First-principles data

When CClI⁻(g) → CI⁻(g) + Cl(g) is calculated with ωB97M-V//ωB97X-D3(BJ) (remark: not checked against measurements), the 0 K dissociation energy is 3.63 eV. We ran RPBE//r2SCAN+rVV10 on the reaction HCl(g) → Cl(surface) + 1/2 H2(g) on Cl adsorbed on clean Cu(110), coverage 5.6 nm⁻² (0.72 nm² surface cell) (remark: r2SCAN+rVV10 missed its lab check) and found that its mean ΔE_rxn from zero up to this coverage is -0.94 eV. We ran HSE06 on r2SCAN geometries on an In atom (bonded to 5 O; 4.00 Å from the defect) at an O vacancy holding two H (charge 0; as two H on metals; the missing O was bonded to 2 In and 2 Zn; nearest metals Zn at 2.1 Å, In at 2.2 Å, Zn at 2.6 Å, In at 3.2 Å and Ga at 3.4 Å) in low-density non-crystalline InGaZnO4 (mass density 5.24 g/cm³) (remark: such values missed their lab check, which had only other elements; a learned potential made the glass; includes a lasting rearrangement of the glass) and found that its ¹¹⁵In quadrupole coupling C_Q (eQV_zz/h) is 192 MHz. When the gas-phase dissociation SiFI3 → SiFI2 + I is calculated with r2SCAN-D4//ωB97X-D3(BJ) (remark: not checked against measurements), the D_0 is 2.87 eV. When CH3F adsorbed on H-terminated Si(111), with one H on each top Si atom (non-dissociative adsorption, θ = 0.87 nm⁻²) is calculated with rev-vdW-DF2//r2SCAN+rVV10 (remark: not checked against measurements), the electronic adsorption energy ΔE_ads, exothermic negative is -0.13 eV. When the appearance of Cl⁺ from gaseous MnCl3 under electron impact (co-products: MnCl2 + 2 e⁻) is calculated with B2GP-PLYP-D3(BJ)//ωB97X-D3(BJ) (remark: not checked against measurements), the Eth (thermochemical, 0 K) is 14.37 eV. When substitutional N at the O site in a-InGaZnO with In:Ga:Zn = 10:1:1 is calculated with DD-PBE0 (remark: a learned potential made the glass; not checked against measurements, and a related check on crystals missed; the sites that gave a value needn't be typical), the RMS deviation of the O vacancy filling reaction energy from its site average (source ½N2, q = 0 unfilled and -1 filled, electron chemical potential at the CBM) is 0.50 eV and the RMS deviation of the O vacancy filling reaction energy from its site average (source ½N2, q = +2 unfilled and -1 filled, electron chemical potential at the CBM) is 0.69 eV. When V_Si-H_i in zincblende carborundum (3C polytype, charge 0, spin 3/2, about C3v symmetry, nucleus: C with 3 Si at 1.85 Å, with the most spin, mean of 3 alike) is calculated with PBEsol on HSE06 geometries (remark: a state with opposed spins is lower; not HSE06's ground state), the isotropic HFCC for ¹³C is 26.3 MHz, the b(¹³C) (where A∥ = a + 2b) is 18.8 MHz and the net unpaired spin inside the atomic Voronoi polyhedron is 0.651 electrons. We ran RPBE on rescaled rev-vdW-DF2 geometries on a layer of atomic N on the Rh(111) surface (10.6 N atoms/nm²) (remark: the same calculation in rev-vdW-DF2 missed its lab check on pure metals; metastable, as a structure with two adatoms bonded lies lower) and found that its mean adsorption energy per N atom (N taken from gaseous NH3 minus 3/2 H2, negative if exothermic) is 1.42 eV. We ran optB88-vdW//rev-vdW-DF2 on the Ir(CH2CHCH2)3* + O* → Ir(CH2CHCH2)2(CH2CHCH)* + OH* step on the (211) surface of Ir (remark: this method puts whole depositions too far uphill) and found that its reaction energy with each species adsorbed separately is -0.49 eV. We ran DFT (r2SCAN) on an In atom (bonded to 5 O; 3.23 Å from the defect) at interstitial H (charge -1; as a hydroxyl; nearest metals In at 2.6 Å, In at 2.6 Å, In at 2.8 Å, Zn at 3.1 Å and In at 3.2 Å) in a-In–Ga–Zn–O with cation ratio In:Ga:Zn = 2:2:1 (remark: such values missed their lab check, which had only other elements; a learned potential made the glass; metals trap two of the electrons, and in HSE06 such forms are almost never as stable as charge +1; includes a lasting rearrangement of the glass) and found that its ¹¹⁵In quadrupole coupling C_Q (eQV_zz/h) is -209 MHz and its EFG asymmetry parameter η is 0.38. When the gas-phase oxidative addition Ru(C6H6) + H2 → RuH2(C6H6) is calculated with CCSD(T)//ωB97X-D3(BJ) (ωB97X-V for some structures) (remark: the same calculation in ωB97M-V missed its lab check on transition metals' reaction enthalpies), the H(products) − H(reactants) at 298 K is -141.7 kJ mol⁻¹. When the reaction HCl(g) → Cl(surface) + 1/2 H2(g) on Cl adsorbed on clean Pt(110), coverage 1.1 nm⁻² (0.87 nm² surface cell) is calculated with rev-vdW-DF2//r2SCAN+rVV10 (remark: r2SCAN+rVV10 missed its lab check; its electronic state is in doubt; r2SCAN+rVV10's magnetism here may be an artefact), the mean ΔE_rxn from zero up to this coverage is -1.13 eV. We ran rev-vdW-DF2//r2SCAN+rVV10 on an inhibitor layer of 2,2,6,6-tetramethyl-3,5-heptanedione (enol) (bound by Hthd → C11H19O2* + ½ H2) on clean W(110) surface (1.48 nm² supercell) (remark: r2SCAN+rVV10 missed its lab check on layers' densities and losses; this form may be reached only by further steps) and found that its mean reaction energy of the molecules added between 0 and 0.7 per nm² is -3.20 eV, its mean reaction energy of the molecules added between 0.7 and 1.3 per nm² is -3.24 eV and its mean reaction energy of the molecules added between 1.3 and 2 per nm² is -0.32 eV. When the Si vacancy on Mo/Si-terminated A15 Mo3Si(211) (unreconstructed surface, lowest-energy termination) is calculated with DFT (PBEsol) (remark: not checked against measurements; this ideal face wouldn't be stable in equilibrium), the effective formation energy E_f,eff at T = 300 °C, referenced to the stoichiometric bulk is 2.35 eV. We ran DFT (r2SCAN) on interstitial H in amorphous In-Ga-Zn oxide (In:Ga:Zn = 5:1:6) (Fermi level at the conduction band minimum, against ½H2) (remark: a learned potential made the glass; the activation energy is too high, to judge by measurements) and found that its sample-to-sample σ of the lowest-site formation energy plus long-range migration barrier, q = +1 is 0.11 eV. When *SiHCl2 → *SiHCl + *Cl over Ni(111) is calculated with rev-vdW-DF2, the r(Si···Cl) of the scissile bond in the transition structure is 2.37 Å, the imaginary frequency of the transition state (magnitude, rigid slab) is 68 cm^-1, the net charge on the adsorbate at the saddle point (Bader partitioning) is -0.06 e and the ZPE correction to Ea,fwd is -0.01 eV. We ran r2SCAN+rVV10 on the reaction Si-H + HF → Si-F + H2 of one molecule with one Si-H bond in amorphous hydrogenated silicon carbide (a-SiC:H) containing 42 at.% hydrogen (Si40C44H60 model) (one representative bond, length 1.51 Å, reacting Si center with 1 H and 3 C neighbors, departing H with 1 Si) (remark: not checked against measurements; the glass is a bond-switching model) and found that its pre-reactive complex energy relative to the separated reactants (free molecule and empty glass) is -0.37 eV. We ran r2SCAN+rVV10 on a surface O atom (bonded to 4 Hf; 2.5 Å below the surface's top heavy atom; one of 8 alike) of (001) facet of monoclinic-phase HfO2, fluorinated to 7.6 bridging F per nm² (remark: one of several forms of this termination; the surface is metastable, as it has a lower form) and found that its minimum bond distance r_min(O–Hf) is 2.10 Å and its longest O-Hf bond distance is 2.25 Å. We ran r2SCAN+rVV10 with spin–orbit coupling on substitutional W on the S site in freestanding 2H-MoS2 monolayer (remark: such values missed their lab check) and found that its (-/0) level relative to the valence band maximum is 1.69 eV, its (-/0) level's depth below the conduction band minimum is 0.04 eV and its vacuum-aligned ε(0/-1) is -4.43 eV. We ran DFT (LDA) on antipolar orthorhombic (Pbca) ZrO2 with Sm on 12.5% of the cation sites and compensating vacancies on 3.12% of the O sites (stress-free, one quasi-random Zr28Sm4O62 cell) (remark: not checked against measurements) and found that its shortest edge length of the pseudo-cubic unit cell is 5.070 Å, its pseudocubic lattice parameter bpc, with apc ≤ bpc ≤ cpc is 5.111 Å and its longest cell edge in the pseudocubic setting is 5.187 Å. We ran HSE06 on r2SCAN+rVV10 geometries on monoclinic HfO2 of space group P21/c doped with La (6.25% of cation sites) and Ce (3.12% of cation sites), compensated by vacancies on 1.56% of O sites (zero pressure, one Hf29La2CeO63 SQS) (remark: not checked against measurements) and found that its HOMO offset relative to the polar orthorhombic Pca2_1 phase, with levels aligned at the anions is 0.02 eV and its lowest unoccupied level relative to that of the polar Pca21 phase, aligned at the anions is -0.37 eV. We ran CCSD(T)//ωB97X-D3(BJ) on gaseous Si2H6 (name: disilane) (remark: not checked against measurements; the ion is at best metastable) and found that its AEA is -0.59 eV and its vertical detachment energy of the anion is 0.58 eV. When rhombohedral GaCu2Sr (space group R-3m) is calculated with DFT (PBEsol) (remark: not checked against measurements), the total Fermi surface area, summed over both spins is 25.4 Å⁻², the Fermi velocity averaged over the Fermi surface is 8.32 ×10⁵ m/s and the DOS at EF is 0.475 states/(eV atom). We ran DD-PBE0 on substitutional F at the O site in a-InGaZnO with In:Ga:Zn = 2:1:1 (O site, first coordination shell in the undefected structure: 2 Ga (1.83, 1.84 Å) + 1 Zn (2.03 Å)) (remark: a learned potential made the glass; not checked against measurements; one site in one model) and found that its O vacancy filling energy relative to ½F2 (q = 0 empty, q = +1 filled, EF at the CBM, negative if exothermic) is -4.29 eV and its O vacancy filling energy relative to ½F2 (q = +2 empty, q = +1 filled, EF at the CBM, negative if exothermic) is -4.23 eV. When the reaction O-H* + MoF6 → O-MoF5* + HF at a full inhibitor layer of ethanol (bound by EtOH + OH* → C2H5O* + H2O; 5.4 per nm²), less one molecule per cell, on amorphous Al2O3 surface bearing 7.2 OH groups per nm² (surface cell area 1.11 nm², p = 10 Pa) is calculated with transition-state theory on optB88-vdW//r2SCAN+rVV10 (remark: not checked against measurements; one patch of a glass that a learned potential made; the slab has a lower form; with estimated vibrations), the lg(k/s⁻¹) for the reaction starting from the adsorbed state, 400 °C is 2.9. When the gas-phase reaction SiF3(OiPr) → SiHF3 + Me2CO is calculated with r2SCAN-D4//PBE0-D3(BJ) (remark: not checked against measurements), the one-step activation enthalpy at 298 K is 266.2 kJ mol⁻¹. When the point defect N_i in hexagonal dipalladium silicide (space group P-62m) (N2 partial pressure of 1 bar, provided no compound precipitates) is calculated with r2SCAN+rVV10 on rescaled r2SCAN geometries (remark: not checked against measurements), the base-10 logarithm of the solid solubility of nitrogen at 100 °C in atoms per matrix atom is -29.6, the base-10 logarithm of the solid solubility of nitrogen at 400 °C in atoms per matrix atom is -18.4 and the base-10 logarithm of the solid solubility of nitrogen at 800 °C in atoms per matrix atom is -13.1. When Al/Co-terminated CoAl(110) with adsorbed Co(C2H5)Cl is calculated with RPBE//rev-vdW-DF2 (remark: the same calculation in rev-vdW-DF2 missed its lab check; the program warned about an electronic state), the ΔE_form (ref. Co(s), CH4(g), HCl(g), H2(g)) is 1.45 eV. We ran scalar-relativistic r2SCAN on an isolated pair of neutral Li and Na atoms (lowest electronic state found, spin-unrestricted) and found that its total spin squared ⟨S²⟩ at an interatomic distance of 0.05 Å is 2.01, its total spin squared ⟨S²⟩ at an interatomic distance of 0.07 Å is 2.01, its total spin squared ⟨S²⟩ at an interatomic distance of 0.1 Å is 0.00, its total spin squared ⟨S²⟩ at an interatomic distance of 0.125 Å is 0.00, its total spin squared ⟨S²⟩ at an interatomic distance of 0.15 Å is 0.00 and its total spin squared ⟨S²⟩ at an interatomic distance of 0.2 Å is 2.00. We ran RPBE//rev-vdW-DF2 on CH3CC adsorbed on Ru(0001) precovered with 9.8 O per nm² (1.02 nm² cell) (remark: the same calculation in rev-vdW-DF2 missed its lab check on clean surfaces) and found that its formation energy referenced to gas-phase CH4 and H2 is 4.53 eV and its weakening of adsorption relative to the clean surface (positive if weaker) is 1.29 eV. We ran harmonic transition-state theory on rev-vdW-DF2 on the surface reaction TiBr3* → TiBr2* + Br* on the Al-terminated γ-TiAl(110) surface (remark: this method missed its lab check on barriers) and found that its log10 of the forward rate constant in s⁻¹ at 200 °C is 8.8, its log10 of the forward rate constant in s⁻¹ at 300 °C is 9.4, its log10 of the forward rate constant in s⁻¹ at 400 °C is 9.9 and its log10(k_rev/s⁻¹) at 300 °C, per site at unit coverages is 11.3.